DFT results

formula & symmetry & system & theory & remark & result \\
\hline
monoclinic ZrO2 & P21/c & Cl-Si pair (Cl_O–Si_Zr), charge state -1, at the O site coordinated by 3 Zr at 2.05–2.16 Å & DFT (r2SCAN) & such values missed their lab check & ΔEB(O 1s) w.r.t. perfect bulk (initial-state approx., 1 atom, 1.9 Å from defect center) 0.36 eV; ΔEB(O 1s) w.r.t. perfect bulk (initial-state approx., 1 atom, 2.4 Å from defect center) 0.33 eV; ΔEB(O 1s) w.r.t. perfect bulk (initial-state approx., 1 atom, 2.5 Å from defect center) -0.71 eV; initial-state O 1s ΔBE referenced to the defect-free host (1 atom, distance to defect center 3.0 Å, algebraic minimum over 2 nonequivalent sites at that distance) -0.94 eV; O 1s BE shift vs. defect-free bulk in the initial-state approximation (single atom 3.0 Å from the defect centre, higher-valued of 2 environments at this distance) -0.65 eV; ΔEB(O 1s) w.r.t. perfect bulk (initial-state approx., 1 atom, 3.1 Å from defect center) 0.80 eV \\
aqueous-phase oxidation of In(OH)2(H2O)-SbH2 (a model cluster for InSb) with Br2 at the In-Sb bond & - & stepwise oxidation mechanism, 3 additional explicit waters, etchant concentration 1 mol/L & r2SCAN-D4/SMD//B3LYP-D4 & this method missed its lab check; includes the metal's uptake of water; the metal may hold too few waters & ΔG_rel of the first intermediate vs. separated reactants, oxidant dissociated, bond still intact, metal without any new group except water, 25 °C -181.1 kJ mol⁻¹; relative free energy of the second intermediate (reference: separated reactants), bond not yet broken, oxidant already split, no new ligand apart from water on the metal, 25 °C -205.3 kJ mol⁻¹; free energy of the third transition state (In-Sb bond breaking) with respect to the isolated reactants at 25 °C -174.8 kJ mol⁻¹; relative Gibbs energy of the post-reaction complex (25 °C, separated reactants as zero) -281.4 kJ mol⁻¹ \\
amorphous Si2N2O terminated with 1.7 NH2, 3.4 OH and 3.4 NH groups per nm² & - & etch step (*O)Si(OH)3 + H2O(g) → *OH + Si(OH)4(g) (H2O breaking the last Si-O back bond, with a neighbouring group of the surface as the proton's relay; once the site has reacted with 2 H2O), at the Si atom initially coordinated to four O atoms at 1.62, 1.62, 1.63 and 1.63 Å, breaking the 1.62 Å bond, 1.18 nm² supercell & r2SCAN+rVV10 & one patch of a glass that a learned potential made; one site of one small amorphous model; the surface is metastable, as it has a lower form & ZPE correction to the activation energy from the adsorbed state -0.09 eV; change in zero-point energy from the separated reactants to the transition state 0.02 eV; ZPE correction to E_ads (before reaction) 0.11 eV \\
a-In2O3 & - & H atom (of a hydroxyl; nearest O at 1.028 and 1.49 Å; its O has In at 2.16 Å (which has 6 O), In at 2.28 Å (5 O), In at 2.40 Å (6 O)) at interstitial H (charge -1; as a hydroxyl; nearest metals In at 2.3 Å, In at 2.7 Å, In at 2.7 Å, In at 2.8 Å and In at 3.1 Å) & HSE06 on r2SCAN geometries & such values missed their lab check, which had only other elements; a learned potential made the glass; it may ionize in a larger cell; metals trap two of the electrons, and in HSE06 such forms are almost never as stable as charge +1; includes a lasting rearrangement of the glass & NQCC C_Q for ²H 0.140 MHz; asymmetry ηQ of the quadrupole coupling tensor 0.13 \\